DFT results

CCHO(ads) → CCO(ads) + H(ads) on the Mo(111) surface by harmonic transition-state theory on optB88-vdW//rev-vdW-DF2 (remark: the same calculation in rev-vdW-DF2 missed its lab check on barriers) → log10 of the forward rate constant in s⁻¹ at 200 °C 6.9, log10 of the forward rate constant in s⁻¹ at 300 °C 8.0, log10 of the forward rate constant in s⁻¹ at 400 °C 8.8, log10 of the reverse rate coefficient in s⁻¹ per surface site at 300 °C, for unit coverages of the reacting species 5.1